Computed values

C8H10K2N2Zn (C2/c), (010) surface, ending in 2 H over half a plane of H and 2 C, from the bulk band edges
functional: HSE06 hybrid DFT
electron affinity χ: 0.18 eV

ZnSbAsO6 (P-31c), (10-13) surface, ending in half a plane of O over O, As, O, Zn, O, As, O, 2 O and SbO2, from the bulk band edges
functional: HSE06 hybrid DFT
electron affinity χ: 5.74 eV

AgO8RuS2(10-1) (C2/m), O-terminated, with 3 O beneath, from the bulk band edges
functional: r2SCAN meta-GGA
electron affinity χ: 5.67 eV

Ca5Ga2Sb6(110) (Pbam), Ga-terminated, with Sb beneath, from the bulk band edges
functional: r2SCAN+rVV10
electron affinity χ: 4.42 eV

Ag2CdGeSe2Te2(20-1) (C2), Te-terminated, with Ge beneath, from the bulk band edges
functional: r2SCAN+rVV10
electron affinity χ: 5.03 eV

C6H3B3F9K3(011) (P-1), F-terminated, with F, half a layer of K, BF, H and F beneath, from the bulk band edges
functional: r2SCAN+rVV10
electron affinity χ: 1.90 eV

LaO4Sr(110) (Cm), O-terminated, with O and La beneath, from the bulk band edges
functional: HSE06 hybrid DFT
electron affinity χ: 5.54 eV

C4H8Cl2NpO3(001) (C2/c), HCl-terminated, with H beneath, from the bulk band edges
functional: HSE06 hybrid DFT
electron affinity χ: 5.45 eV

Se3Tl2(001) (C2/c), Se-terminated, with Tl beneath, from the bulk band edges
functional: r2SCAN+rVV10
electron affinity χ: 3.66 eV

perovskite InLaO3(100), terminated by 2 O, with LaO beneath, from the bulk band edges
functional: r2SCAN meta-GGA
electron affinity χ: 2.61 eV

cubic SrZrO3 (Pm-3m), (210) surface, ending in half a plane of SrO over ZrO2, from the bulk band edges
functional: r2SCAN meta-GGA
electron affinity χ: 0.84 eV

In4P4SZn(01-120) (R3m), In4P4SZn-terminated, with In4P4SZn beneath, from the bulk band edges
functional: HSE06 hybrid DFT
electron affinity χ: 3.98 eV